AlN, O<sub>N</sub>–Ti<sub>Al</sub> center, charge 0, spin 1, about Cs symmetry, nucleus: Al with 4 N at 1.84 to 1.90 Å, 3.16 Å from the atom with the most spin, mean of 2 alike; DD-PBE0 on HSE06 geometries; quadrupole coupling eQVzz/h of ²⁷Al -3.58 MHz; net spin on the atom (in its Voronoi cell) 0.008 electrons
alpha-Al<sub>2</sub>O<sub>3</sub>, N<sub>O</sub>–Zn<sub>Al</sub> center, charge 0, spin 1, about C1 symmetry, nucleus: Al with 5 O at 1.84 to 1.97 Å and 1 N at 1.90 Å, 1.9 Å from the atom with the most spin; r2SCAN on HSE06 geometries; quadrupole coupling eQVzz/h of ²⁷Al -4.85 MHz; net spin on the atom (in its Voronoi cell) -0.007 electrons